First-principles data

Task: estimate the PET-OMat-S (machine-learned potential) result for Co$_5$Ta$_3$ in Cmmm, no. 65 (remark: without LO-TO splitting).
Answer: highest optical phonon frequency at Γ 238 cm-1

Task: estimate the PBEsol result for ZnPd$_2$Co in P4mm, no. 99 (+1.5% biaxial strain in the (001) plane).
Answer: local orbital moment on the most magnetic species 0.091 Bohr magnetons, ΔE vs. the undeformed cell 1.804 meV atom⁻¹ and mean in-plane stress σ$_∥$ (positive = tensile) 1.328 GPa

Task: estimate the PET-OMat-S (machine-learned potential) result for MgTiRh4Zn2 in I-4m2.
Answer: Voigt–Reuss–Hill shear modulus 71.83 GPa, E$_{Hill}$ 187.7 GPa, highest Γ-point phonon frequency of the simulation cell 335.6 cm-1, relative energy vs. the P4/mmm ordering with 100% heteroatomic pairs 9.443 meV atom⁻¹, Poisson's ratio ν$_H$ in the Hill approximation 0.307 and polycrystalline longitudinal elastic wave velocity v$_l$ 5.367 km s⁻¹

Task: estimate the MACE-MPA-0 (machine-learned potential) result for UNi₂P₂ (uranium nickel phosphide) in P4/nmm.
Answer: Voigt–Reuss–Hill shear modulus 56.36 GPa, E$_{Hill}$ 149.9 GPa, elastic modulus C$_{11}$ 208.1 GPa, elastic modulus C$_{12}$ 109.4 GPa, elastic modulus C$_{13}$ 119.2 GPa and elastic modulus C$_{33}$ 214.5 GPa

Q: What does r2SCAN give for PdAuAg2Sn6 in P2 (-0.8% uniaxial strain along [100])?
A: The largest Sn–ligand distance in the first coordination shell is 3.455 Å and the mean lateral strain ε$_{lat}$ is 0.317 %.

Q: What does r2SCAN give for Bi$_2$SrS$_4$ in Cmcm, no. 63 (remark: doubtful: two programs disagree under PBEsol)?
A: The k (589 nm) is 0.244.

Q: What does GAM give for Mo$_2$C in P$\bar{3}$1m, no. 162?
A: The DOS near E$_F$ (about ±0.2 eV) is 0.658 states/eV per atom.

Task: estimate the MACE-MPA-0 (machine-learned potential) result for Al$_5$Ni$_4$Ta in P4/mmm, no. 123.
Answer: compression modulus 174 GPa

Task: estimate the MACE-MPA-0 (machine-learned potential) result for Mg2Ta2O7 in Fd-3m.
Answer: ΔH$_f$ -2.85 eV/atom

Q: What does r2SCAN give for Ag$_3$PSe$_4$ in Pmn2$_1$, no. 31 (+1.6% biaxial strain in the (100) plane)?
A: The electron band mass is 0.18 m_e.

Q: What does HSE06 give for Hg$_2$Mg$_4$SeTe$_5$ in Cm, no. 8?
A: The calculated minimum direct band gap is 1.516 eV.

Q: What does PET-OMat-S (machine-learned potential) give for Ti2FeIr2PdTl2 in P-4m2 (on the lattice of Ti2FeIr2PdAl2)?
A: The elastic modulus C$_{11}$ is 409.7 GPa, the elastic modulus C$_{12}$ is 208.5 GPa, the elastic modulus C$_{13}$ is 349.6 GPa, the elastic modulus C$_{33}$ is 315.5 GPa and the elastic modulus C$_{44}$ is 133.0 GPa.

Q: What does PBEsol give for In$_6$Ag$_3$Ni$_2$Co in Pm, no. 6?
A: The crystal density is 9.304 g/cc, the average nearest-neighbor distance is 2.673 Å, the length of lattice vector a is 7.060 Å, the lattice parameter b is 2.931 Å, the c-axis lattice parameter is 10.80 Å and the cell angle beta (conventional cell) is 108.3 deg.

Q: What does PBEsol give for InB$_3$P$_3$As in Cm, no. 8?
A: The V/N is 15.2 Å3/atom.

Q: What does r2SCAN give for MoFeIrSn in R3m?
A: The ΔH$_f$ is 0.08 eV/atom.

Task: estimate the LDA result for CsCl-type SrTe in Pm-3m (at 3 GPa) (remark: doubtful: the gap is so narrow that the bands may be inverted).
Answer: orientationally averaged effective hole mass (harmonic average) 0.239 m_e